First-principles data

Within r2SCAN+rVV10, N adsorbed on clean Ir(100), coverage 6.8 nm⁻² (A = 1.18 nm² per surface cell) is found to have a number of broken back bonds per cell of 0.

clean adatom/rest-atom reconstructed Si(111)-(2×2) after uptake of 2.0 HCl/nm² (A = 1.53 nm² per surface cell) was studied in r2SCAN+rVV10 (remark: a rebuilt layer, which a real surface needn't reach), where its number of broken back bonds per cell equals 6.